Calculated properties

formula	symmetry	system	method	remark	result	measured
In2CS	R3m	-	PBE	-	bulk modulus 63 GPa	-
TaW2	Fmmm	(001) surface, 6.7 Å film	PBE	-	vacuum work function 4.51 eV	-
cubic Si4Ge3C	P-43m	-	r²SCAN	-	D(E) averaged from about 0.4 eV below to about 0.4 eV above EF 0.055 states/eV per atom	-
tetragonal Ba5Ge3 (barium germanide)	P4/ncc	neutral Ge vacancy (V_{Ge}) (next to 1 Ge), in the barium-rich limit, using a cell of 32 atoms	SCAN	doubtful: it includes the strain energy of another functional's geometry	E_f 0.38 eV	-
Cd2NF	R-3m	(11-20) surface, 6.9 Å film	PBEsol+D3(BJ)	doubtful: it includes the strain energy of another functional's geometry	surface formation energy 1.30 J/m²	-
tetragonal CuSnO2 (copper tin oxide)	P4mm	two-dimensional crystal, 1L nanosheet	PBE	doubtful	D(E) averaged from about 0.2 eV below to about 0.2 eV above EF 0.281 states/eV per atom	-
fluorite-type PtIn2(111) slab	-	14.9 Å slab	PBE	-	calculated bandgap energy 0.00 eV	-
hexagonal close-packed elemental lead(0001) slab	-	17.5 Å slab	MEAM (force field)	-	surface formation energy 0.35 J/m²	Pb (fcc, Fm-3m): mean surface energy = 0.61 J/m² (value for 0 K)
PbSb2O6-type calcium metaantimonate(11-20) slab	P-31m	5.3 Å slab	revTPSS	-	IP 7.32 eV	-
6H-carborundum	P63mc	N-on-C substitution (N_{C}) (site 2 of 3), x_N = 16.7%	PBE+D3(BJ)	-	calculated maximum gap around the Fermi energy 0.981 eV; calculated HOMO-LUMO energy gap ΔEHL 0.000 eV	undoped SiC (6H, P63mc): band gap = 3.03 eV (300 K)
rhombohedral B2Al3P4As	R3m	O-on-P substitution (O_{P}) (site 2 of 4), on 1 of 16 sublattice sites	PBEsol	-	calculated maximum gap around the Fermi energy 0.218 eV; calculated HOMO-LUMO energy gap ΔEHL 0.000 eV	-
monoclinic In3Ga2PAs4	Cm	neutral In vacancy (V_{In}) (next to 3 As and 1 P), calculated in a cell of 30 atoms	SCAN	-	maximum atom-resolved spin moment 0.142 μ_B	-
monoclinic Ta2NbAl9 intermetallic	C2/m	-	SevenNet-0 (machine-learned potential)	-	lowest zone-centre optic mode frequency (negative when imaginary) 66.05 cm^-1	-
orthorhombic boron monophosphide	Imm2	Ge-on-P substitution (Ge_{P}), -1.2% (110) epitaxial strain, dopant fraction 1/16	PBEsol	-	length of lattice vector a 3.159 Å; unit cell dimension b 3.223 Å; c-axis length 4.467 Å; mean dopant–neighbour distance over the 4 closest atoms 2.035 Å; relative change in mean atomic volume 0.471 %	-
MnGa	P213	(001) surface, 7.1 Å film	PBEsol	-	net magnetic moment μ 1.32 μB/atom	-
WMoCuAl5	P4/mmm	neutral Cu vacancy, 32-atom cell, from the pure elements	optB88-vdW	doubtful: it includes the strain energy of another functional's geometry	E_f 1.08 eV	-